## monoclinic BiAg2O3 in Pc, No. 7, neutral point defect v_Bi (site 2 of 2), 24-atom simulation cell, with respect to the elemental phases
PBEsol results
formation energy: 4.88 eV

## monoclinic Zn4CdS4Se in Cm, No. 8, neutral point defect Cd_Zn (site 3 of 4), 30-atom simulation cell, with respect to the elemental phases
SCAN results
remark: doubtful: it includes the strain energy of another functional's geometry
formation energy: 0.20 eV

## Ni6GeSi in P4/mmm, neutral Si vacancy, 32-atom cell, from the pure elements
SevenNet-l3i5 (machine-learned potential) results
formation energy: 2.97 eV

## orthorhombic LaAlO3 (lanthanum aluminate) in Imma, No. 74, neutral point defect H_i, 40-atom simulation cell, with respect to the elemental phases
PBEsol results
remark: doubtful: it includes the strain energy of another functional's geometry
formation energy: 3.15 eV